{"formula": "α-cristobalite SiO2(101) with 4.9 single silanols per nm²", "case": "band of the rock of CH3 bonded to Si (the highest in wavenumber of 3 such; 3 modes per cell) at the reacting site before the step O-SiMe3* + ZnEt2 → O-ZnEt* + SiMe3Et (earlier: SiMe3(NMe2) binds at O-H and loses NMe2 as HNMe2), 1.6 nm² cell", "xc": "rev-vdW-DF2", "remark": "such values missed their lab check in r2SCAN+rVV10", "ω_harm (intensity-weighted mean) [cm⁻¹]": 839}
{"formula": "pristine Al(111) slab", "case": "band of the symmetric C-H stretch of CH3 bonded to N (2 modes per cell) at the reacting site after the step SiMe3* → SiMe2* + Me* (earlier: SiMe3(NMe2) dissociates at its bond to NMe2), 1.1 nm² supercell", "xc": "rev-vdW-DF2", "remark": "such values missed their lab check in r2SCAN+rVV10; the product may have lower forms", "ω_harm (intensity-weighted mean) [cm⁻¹]": 2888}
{"formula": "cubic gallium monoarsenide", "case": "carbon–selenium defect pair (CAs–SeAs), charge 0, Cs symmetry, local vibrational mode: the 2nd highest of 3", "xc": "RPBE at r2SCAN's lattice", "harmonic wavenumber for a supercell of 64 lattice sites with single-k-point sampling [cm⁻¹]": 574}
{"formula": "cubic Y2O3", "sg": "Ia-3", "case": "Hf on Y's site next to interstitial H, charge -1, C1 symmetry, local vibrational mode: the 3rd highest of 3", "xc": "RPBE at r2SCAN's lattice", "harmonic wavenumber [cm⁻¹]": 932}
{"formula": "MgO(111) bearing 13.1 bridging OH per nm²", "case": "band of the antisymmetric Hf-N stretch of N bonded to two C and Hf (mixed with the rock of CH3 bonded to N; one mode per cell) at the reacting site after the step O-H* + Hf(NMe2)4 → O-Hf(NMe2)3* + HNMe2, 0.9 nm² supercell", "xc": "rev-vdW-DF2", "remark": "such values missed their lab check in r2SCAN+rVV10; the product may have lower forms", "harmonic wavenumber [cm⁻¹]": 482}
{"formula": "a-InGaZnO4 surface at a coverage of 6.9 OH/nm²", "case": "band of the rock of CH3 bonded to Sn (the higher in wavenumber of 2 such; 2 modes per cell) at the reacting site after the step O-SnMe3* + H2O → O-SnMe2(OH)* + CH4 (earlier: SnMe4 binds at O-H and loses Me as CH4), 1.2 nm² supercell", "xc": "rev-vdW-DF2", "remark": "such values missed their lab check in r2SCAN+rVV10; one small patch, and a learned potential made the glass; the product may have lower forms", "ω_harm (intensity-weighted mean) [cm⁻¹]": 795}
{"formula": "zinc-blende InP", "sg": "F-43m", "case": "Mg on In's site next to O on P's site, charge 0, C3v symmetry, local vibrational mode: the 2nd highest of 4, 2-fold degenerate, in a phonon gap", "xc": "RPBE at r2SCAN's lattice", "remark": "its lab check passed, but had no case like this", "harmonic wavenumber for a supercell of 64 lattice sites with single-k-point sampling [cm⁻¹]": 262}
{"formula": "hydroxylated α-Al2O3(0001) surface with 15.3 bridging OH groups per nm²", "case": "band of the bend of OH bonded to two Al (the 2nd highest in wavenumber of 3 such; one mode per cell) at the reacting site before the step Ru(dmbd)(CO)3 → Ru(dmbd)(CO)2* + CO (dmbd = 2,3-dimethylbutadiene), 1.4 nm² supercell", "xc": "r2SCAN+rVV10", "remark": "such values missed their lab check in r2SCAN+rVV10; less sure, as it couples to atoms that were held", "harmonic wavenumber [cm⁻¹]": 811, "harmonic wavenumber after deuteration (H → D) [cm⁻¹]": 640}
{"formula": "H-terminated Si(110) (apart from the reaction site)", "case": "band of the umbrella of SiH3 bonded to Ge (mixed with the umbrella of SiH3 bonded to Si; one mode per cell) at the reacting site after the step Si2H6(g) → SiH3* + SiH3* (at two bonded surface atoms (bare Si and bare Ge)), 1.3 nm² supercell", "xc": "rev-vdW-DF2", "remark": "the product may have lower forms", "harmonic wavenumber [cm⁻¹]": 824}
{"formula": "pristine Ru(0001) slab", "case": "band of the C-C stretch of CH bonded to two C and two Ru (mixed with the bend of CH bonded to two C and Ru; the higher in wavenumber of 2 such; one mode per cell) at the reacting site after the step RuCp2 → C10H9Ru* + H* (RuCp2 dissociates at a C-H bond of a ring), 1.0 nm² supercell", "xc": "r2SCAN+rVV10", "remark": "such values missed their lab check in r2SCAN+rVV10; the product may have lower forms", "harmonic wavenumber [cm⁻¹]": 1001}
{"formula": "pristine Mo(110) slab", "case": "band of the C-H stretch of CH3 bonded to N (the higher in wavenumber of 2 such; 2 modes per cell) at the reacting site after the step SiMe3(NMe2) → SiMe3* + NMe2*, 1.1 nm² supercell", "xc": "r2SCAN+rVV10", "remark": "such values missed their lab check in r2SCAN+rVV10; the product may have lower forms", "ω_harm (intensity-weighted mean) [cm⁻¹]": 2967, "anharmonic frequency (Morse estimate) [cm⁻¹]": 2822, "harmonic wavenumber after deuteration (H → D) [cm⁻¹]": 2183}
{"formula": "Si0.5Ge0.5(100), with OH on each dimer's Si and H on its Ge, on alternate sides of the row", "case": "loss peak (mostly the Ge-H stretch of GeH bonded to three Si) in the infrared difference spectrum (after less before, reacting groups only, field normal to the surface, 20 cm-1 line width) of the step O-H* + MoO2Cl2 → O-MoO2Cl* + HCl, 1.2 nm² cell", "xc": "r2SCAN+rVV10", "remark": "one random arrangement of the alloy; the product may have lower forms", "harmonic wavenumber [cm⁻¹]": 2039}